Computed values

At the vdW-DF-C09 level, PdNS2F6 (Cmmm) (remark: doubtful: it includes the strain energy of another functional's geometry) shows an enthalpy of formation of -1.1 eV/atom.

At the SevenNet-0 (machine-learned potential) level, In4PdNi2 (R-3m) shows an enthalpy of formation of -0.2 eV/atom.

At the r²SCAN level, B5N2PAs2 (R3m) shows an enthalpy of formation of -0.1 eV/atom.

At the SG4 level, LiHg2TlTe4 (I-42m) shows an enthalpy of formation of -0.2 eV/atom.